[GGA-PBE] NiFeHf (space group No. 74), m/n superlattice, m = 1, n = 1: average volume per atom = 13.9 Å3/atom